Calculated properties

* monoclinic InGaZnO4 (space group P2/m), Rh_Ga, Ga/Zn order: rows, defect charge: -1, electron spin S: 1/2, approx. point group: Cs: r2SCAN on HSE06 geometries total spin population on the Ga atoms 0.00 electrons, total spin population on the In atoms 0.00 electrons, total spin population on the O atoms 0.17 electrons, total spin population on the Rh atoms 0.79 electrons, total spin population on the Zn atoms 0.04 electrons
* amorphous In-Ga-Zn oxide (In:Ga:Zn = 3:1:1), O atom (bonded to 3 In and 1 Zn; 2.83 Å from the defect) at interstitial H (charge -1; as a hydroxyl; nearest metals In at 2.3 Å, Zn at 2.3 Å, Zn at 2.6 Å, In at 2.7 Å and In at 2.8 Å): r²SCAN (remark: not checked against measurements; a learned potential made the glass; it may ionize in a larger cell; metals trap two of the electrons, and in HSE06 such forms are almost never as stable as charge +1; without the cell's charged background, about 0.2 eV higher per unit of positive charge; with the core hole its sign may differ) initial-state oxygen 1s core-electron binding energy minus its mean value in the film without defects -0.23 eV, initial-state O 1s core-level binding energy shift relative to the same atom in the defect-free structure -0.21 eV
* bare (-111) surface of the monoclinic polymorph of ZrO2, ordered monolayer of the thiol C11H24OS (R-SH → RS* + H*, R = 11-hydroxyundecyl, H* on a surface anion), surface density 4.51 molecules per nm², 2 in each cell: rev-vdW-DF2 (remark: this kind of calculation missed its lab check; protons moved, so the layer isn't quite the equation's product) height of the monolayer's topmost atom above that of the uncoated surface, excluding hydrogen atoms 13.0 Å
* cubic diamond (C), Pd_C, total spin moment of 2 μB in the 0 charge state and 3 μB in the -1 charge state: HISS (remark: the spin is unsure; this method missed its lab check) charge-state transition level (0/−) referenced to the VBM 3.79 eV, charge-state transition level (0/−) under the CBM 2.23 eV
* the gas-phase protolysis Ti(N(CH3)2)2Cl2 + HI → Ti(N(CH3)2)2ClI + HCl: ωB97M-V//ωB97X-D3(BJ) Eckart tunnelling factor κ at 100 °C for the highest TS 1.1, Eckart tunnelling factor κ at 200 °C for the highest TS 1, Eckart tunnelling factor κ at 300 °C for the highest TS 1, Eckart tunnelling factor κ at 400 °C for the highest TS 1
* the reaction NiCl2* + H* → NiCl* + HCl* on Ni/Si-terminated NiSi(111) precovered with 2.6 H per nm², 1.16 nm² cell: harmonic transition-state theory on rev-vdW-DF2 (remark: this method missed its lab check on clean surfaces' barriers; the layer rearranges into a higher form than its reference, and a lower one may exist; it may split as it lands; the barrier may be too low, as DFT didn't follow the whole path) log10 of the forward rate coefficient in s⁻¹ per surface site at 200 °C, for unit coverages of the reactants 1.9, log10 of the forward rate coefficient in s⁻¹ per surface site at 300 °C, for unit coverages of the reactants 3.9, log10 of the forward rate coefficient in s⁻¹ per surface site at 400 °C, for unit coverages of the reactants 5.4
* 3C-SiC (space group F-43m), Cl on C's site, net spin 1 μB at charge +2 and 0 μB at charge +1: HSE (remark: such energies were too low in their lab check) vertical photoluminescence energy for electron capture at charge +2 0.34 eV, vertical absorption energy for exciting an electron from the defect at charge +1 to the conduction band 0.59 eV, vertical photoluminescence energy for hole capture at charge +1 1.64 eV, optical ionization energy (vertical) for hole detrapping from charge +2 1.88 eV
* clean MgO(100) surface, one impact of a neutral 15 eV Ar atom, incident along the normal, aimed at a point 0.1 Å from the middle of the widest gap between the top atoms, on a line that passes 1.40 Å from O at the top and 1.45 Å from Mg at the top, slab at 0 K, at the moment of the greatest force on the projectile: PBEsol on r2SCAN geometries (remark: not checked against measurements; one trajectory, not a mean) system potential energy measured from that of the unperturbed target and the free projectile 7.69 eV
* hydrogen interstitial defect in amorphous In-Ga-Mg oxide of metal composition In:Ga:Mg = 1:1:1, 154-atom model no. 5: HSE (remark: a learned potential made the glass; the activation energy is too high, to judge by measurements on In-Ga-Zn oxides) percolation barrier for migration, referenced to the deepest site, charge +1 1.98 eV
* reaction NiCp(NO)(g) + 2 SiH3N(CH3)2(g) → NiSi2(s) + 3/5 CpH(g) + C2H2(g) + 3 HCN(g) + CO(g) + 36/5 H2(g): r2SCAN+rVV10//rev-vdW-DF2 (remark: this method missed its lab check, putting depositions too far uphill) electronic energy change of the reaction, ΔE 7.26 eV, ΔG_rxn (200 °C, each gas at 1 bar) -0.30 eV, ΔG_rxn (300 °C, each gas at 1 bar) -1.59 eV, ΔG_rxn (400 °C, each gas at 1 bar) -2.90 eV
* bare InN(10-10), reaction GeH4(g) → GeH3* + H* (dissociative adsorption; GeH3 goes to the In atom and H to the N atom) at two bonded surface atoms (bare In and bare N), 1.61 nm² slab cell: r2SCAN+rVV10 (remark: not checked against measurements) ΔE_ads before reaction (negative if bound) -0.44 eV, E_rxn (product vs. separated reactants) -2.57 eV
* amorphous In-Ga-O with In:Ga = 1:2, O atom (bonded to 2 In and 1 Ga; 2.49 Å from the defect) at an O vacancy (charge +2; the missing O was bonded to 3 In and 1 Ga; nearest metals Ga at 2.3 Å, In at 2.3 Å, In at 2.4 Å, In at 2.7 Å and Ga at 2.9 Å): HSE06 on r2SCAN geometries (remark: such values missed their lab check; a learned potential made the glass) ¹⁷O C_Q 6.48 MHz
* hydroxyl-covered hexagonal La2O3(0001) bearing 10.0 OH groups per square nanometer, surface O atom (bonded to O and 3 La; 2.7 Å below the adsorbate-free surface's top heavy atom) beside reacted ClF3 (split into ClF2 (on La) and F (on La)), at a coverage of 0.83/nm²: r2SCAN+rVV10 (remark: one of several forms of this termination; the surface is metastable, as it has a lower form; other products may be lower) bonded O–O distance 1.46 Å, shortest O–La bond length 2.41 Å, longest O-La bond distance 2.56 Å
* cubic InAs (space group F-43m), under uniaxial compression along [111], all other stress components relaxed: r²SCAN lowest elastic wave modulus when strained 12% in compression 12.6 GPa, lowest elastic wave modulus when strained 18% in compression 7.6 GPa
* adsorbed O3 on a hydroxylated α-Al2O3(1-102) slab with 4.1 terminal OH and 4.1 bridging OH per square nanometre, molecularly adsorbed at 0.82 per nm²: r2SCAN+rVV10 surface distortion energy 0.28 eV, adsorbate strain energy (distortion/interaction analysis) 0.13 eV, ΔE_int of the deformed adsorbate and slab -1.47 eV, change in nonlocal dispersion energy on adsorption -0.23 eV, zero-point energy change upon adsorption (ΔZPE) 0.07 eV, maximum harmonic frequency of the adsorbate 1272 1/cm
* AlN(0001), with three F for every four top Al atoms, surface Al atom (bonded to F and 3 N; 1.7 Å below the adsorbate-free surface's top heavy atom) beside intact adsorbed InMe3, coverage 1.00 per nm²: r2SCAN+rVV10 (remark: the slab has an unscreened polarization field; partly dissociated, with a bond stretched by over 18%; at best metastable, as a reacted form is lower; a bond of the surface opens) bond distance R(Al–F) 1.66 Å, shortest Al–N bond length 1.90 Å, longest Al-N bond distance 1.91 Å
* ceria (CeO2), Ti_i: HSE (remark: a lower state may be missing; a further charge may be stable; this method missed its lab check) most positive thermodynamically stable charge state 4 e, lowest stable defect charge state 0.00 e
* diamond cubic Si, Ir_Si, total spin moment of 0 μB in the +1 charge state and 1 μB in the 0 charge state: HSE (remark: such values missed their lab check) relaxation energy in charge state +1, from the equilibrium geometry of charge state 0 0.15 eV, Huang–Rhys factor in charge state +1, starting from the geometry of charge state 0 9.4, effective vibrational energy ħΩ of the charge +1 state along the +1/0 configuration coordinate 16 meV, relaxation energy in charge state 0, from the equilibrium geometry of charge state +1 0.15 eV, Huang–Rhys factor in charge state 0, starting from the geometry of charge state +1 9.5, effective vibrational energy ħΩ of the charge 0 state along the +1/0 configuration coordinate 16 meV
* aqueous [Ce(C8H4O4)(H2O)8]⁺, tricapped trigonal prismatic, doublet, ligand bound by 1 carboxyl O; ligand, in any protonation state: phthalate: ωB97M-V/SMD//B3LYP-D4 with 12 explicit outer waters total IAO charge on the outer water molecules 0.18 e
* the aqueous cleavage of the Ti-O bond of Ti(OSiH3)2(OH)-OSiH3 (a cluster model of a silicate of Ti) by acid hydrolysis with H3O⁺, 3 further explicit waters, etchant at 1 mol/L, hydrolysis: r2SCAN-D4/SMD//B3LYP-D4 (remark: this method missed its lab check; the metal has fewer neighbors than in many solids, so may react far more easily than its film; the metal may hold too few waters; ωB97M-V's barriers on metals are below measured ones; forms with a further bridge, which can be much lower, were left out) free energy of activation ΔG_act (25 °C, max. rise from reactants or any prior minimum) 54.9 kJ mol⁻¹, common logarithm of the transition-state theory (TST) rate per bond per second in 1 molar etchant at 25 °C 3.2
* breaking of the silicon–nitrogen bond of Si(CH3)2(NH2)-NHSiH3, a cluster mimicking SiCN, by the F⁻ anion with the NH4⁺ cation in water, reactants plus 3 explicit H2O, preformed etchant complex conc. 1 M, associative mechanism, alt. to lowest path found: ωB97M-V/SMD//B3LYP-D4 (remark: this method missed its lab check; ωB97M-V's Si-N barriers are far below those from measured etch rates) free energy of activation ΔG_act (25 °C, max. rise from reactants or any prior minimum) 79.3 kJ mol⁻¹
* gaseous Al(vinyl)Cl2, name: dichloro(vinyl)aluminium: binary-encounter-Bethe (BEB) theory on G0W0 levels//ωB97X-D3(BJ) (remark: not checked against measurements) electron energy at the ionization cross section maximum 68 eV
* lanthanum-doped Hf0.25Zr0.75O2 in the polar Pca2_1 phase, La on 6.25% of cation sites with compensating V_O on 1.56% of O sites, fully relaxed at zero stress, one Zr23Hf7La2O63 special quasirandom structure, uniform switching path that exchanges the polar and spacer layers: r2SCAN+rVV10 average anion displacement relative to the cations 0.507 Å, effective anion charge averaged over the switching path -1.96 e
* N diffusion along the Σ11 [1-10] symmetric tilt boundary with a (113) boundary plane in fcc Au: GGA-PBEsol (remark: the same calculation in r2SCAN missed its lab check) interstitial N migration energy along [1-10] 0.74 eV, interstitial N migration energy along [33-2] 0.86 eV